Calculations on an isolated pair of neutral Ru and Cd atoms (lowest electronic state found, relative to the separate atoms) with scalar-relativistic PBE0 (remark: not checked against measurements) yield an interaction energy ΔE_int at 0.8 Å of 580.7 eV, an interaction energy ΔE_int at 0.9 Å of 351.9 eV, an interaction energy ΔE_int at 1 Å of 222.6 eV, an interaction energy ΔE_int at 1.1 Å of 145.1 eV, an interaction energy ΔE_int at 1.2 Å of 95.62 eV and an interaction energy ΔE_int at 1.3 Å of 63.05 eV.

With scalar-relativistic MP2, we obtain for an isolated neutral Ge–Cd atom pair (lowest potential curve found, separated-atom asymptote set to zero) (remark: not checked against measurements) an interaction energy ΔE_int at 1.3 Å of 43.21 eV, an interaction energy ΔE_int at 1.4 Å of 27.65 eV, an interaction energy ΔE_int at 1.5 Å of 17.75 eV, an interaction energy ΔE_int at 1.6 Å of 11.41 eV, an interaction energy ΔE_int at 1.8 Å of 4.325 eV and an interaction energy ΔE_int at 2 Å of 1.246 eV.

With scalar-relativistic Hartree-Fock, we obtain for an isolated neutral As–Mo atom pair (lowest potential curve found, separated-atom asymptote set to zero) (remark: not checked against measurements) an interaction energy ΔE_int at 0.7 Å of 649.7 eV, an interaction energy ΔE_int at 0.8 Å of 398.2 eV, an interaction energy ΔE_int at 0.9 Å of 255.3 eV, an interaction energy ΔE_int at 1 Å of 167.0 eV, an interaction energy ΔE_int at 1.1 Å of 110.5 eV and an interaction energy ΔE_int at 1.2 Å of 73.62 eV.

Calculations on an isolated pair of neutral S and Br atoms (lowest electronic state found, relative to the separate atoms) with scalar-relativistic ωB97M-V (remark: not checked against measurements) yield an interaction energy ΔE_int at 1.1 Å of 69.25 eV, an interaction energy ΔE_int at 1.2 Å of 43.96 eV, an interaction energy ΔE_int at 1.3 Å of 26.93 eV, an interaction energy ΔE_int at 1.4 Å of 15.69 eV, an interaction energy ΔE_int at 1.5 Å of 8.383 eV and an interaction energy ΔE_int at 1.6 Å of 3.714 eV.

Calculations on an isolated neutral Be–Xe atom pair (lowest potential curve found, separated-atom asymptote set to zero) with scalar-relativistic Hartree-Fock (remark: not checked against measurements) yield an interaction energy ΔE_int at 0.4 Å of 901.2 eV, an interaction energy ΔE_int at 0.45 Å of 676.2 eV, an interaction energy ΔE_int at 0.5 Å of 516.8 eV, an interaction energy ΔE_int at 0.6 Å of 310.8 eV, an interaction energy ΔE_int at 0.7 Å of 194.4 eV and an interaction energy ΔE_int at 0.8 Å of 127.6 eV.

Calculations on an isolated neutral Fe–Te atom pair (lowest potential curve found, separated-atom asymptote set to zero) with scalar-relativistic ωB97M-V (remark: not checked against measurements) yield an interaction energy ΔE_int at 2.2 Å of -1.827 eV.

Calculations on an isolated neutral O–Cl atom pair (lowest potential curve found, separated-atom asymptote set to zero) with scalar-relativistic MP2 (remark: not checked against measurements) yield an interaction energy ΔE_int at 0.35 Å of 907.4 eV, an interaction energy ΔE_int at 0.4 Å of 651.2 eV, an interaction energy ΔE_int at 0.45 Å of 485.0 eV, an interaction energy ΔE_int at 0.5 Å of 372.4 eV, an interaction energy ΔE_int at 0.6 Å of 224.8 eV and an interaction energy ΔE_int at 0.7 Å of 126.3 eV.

With scalar-relativistic LDA, we obtain for an isolated neutral Ga–Mo atom pair (lowest potential curve found, separated-atom asymptote set to zero) (remark: not checked against measurements) an interaction energy ΔE_int at 0.7 Å of 595.5 eV, an interaction energy ΔE_int at 0.8 Å of 352.8 eV, an interaction energy ΔE_int at 0.9 Å of 219.4 eV, an interaction energy ΔE_int at 1 Å of 139.4 eV, an interaction energy ΔE_int at 1.1 Å of 89.14 eV and an interaction energy ΔE_int at 1.2 Å of 57.19 eV.

Calculations on an isolated neutral Cl–Zn atom pair (lowest potential curve found, separated-atom asymptote set to zero) with scalar-relativistic CCSD(T) (remark: not checked against measurements) yield an interaction energy ΔE_int at 0.5 Å of 990.6 eV, an interaction energy ΔE_int at 0.6 Å of 542.9 eV, an interaction energy ΔE_int at 0.7 Å of 301.2 eV, an interaction energy ΔE_int at 0.8 Å of 176.9 eV, an interaction energy ΔE_int at 0.9 Å of 109.7 eV and an interaction energy ΔE_int at 1 Å of 70.45 eV.

With scalar-relativistic PBE0, we obtain for an isolated neutral O–Mo atom pair (lowest potential curve found, separated-atom asymptote set to zero) (remark: not checked against measurements) an interaction energy ΔE_int at 0.45 Å of 922.2 eV, an interaction energy ΔE_int at 0.5 Å of 685.3 eV, an interaction energy ΔE_int at 0.6 Å of 385.6 eV, an interaction energy ΔE_int at 0.7 Å of 213.1 eV, an interaction energy ΔE_int at 0.8 Å of 117.0 eV and an interaction energy ΔE_int at 0.9 Å of 63.88 eV.

With scalar-relativistic ωB97M-V, we obtain for an isolated neutral N–Au atom pair (lowest potential curve found, separated-atom asymptote set to zero) (remark: not checked against measurements) an interaction energy ΔE_int at 1.1 Å of 30.77 eV, an interaction energy ΔE_int at 1.2 Å of 17.29 eV, an interaction energy ΔE_int at 1.3 Å of 9.056 eV, an interaction energy ΔE_int at 1.4 Å of 4.117 eV, an interaction energy ΔE_int at 1.5 Å of 1.241 eV and an interaction energy ΔE_int at 1.6 Å of -0.360 eV.

With scalar-relativistic CCSD(T), we obtain for an isolated neutral Li–Ir atom pair (lowest potential curve found, separated-atom asymptote set to zero) (remark: not checked against measurements) an interaction energy ΔE_int at 0.4 Å of 715.1 eV, an interaction energy ΔE_int at 0.45 Å of 510.5 eV, an interaction energy ΔE_int at 0.5 Å of 371.2 eV and an interaction energy ΔE_int at 0.6 Å of 206.2 eV.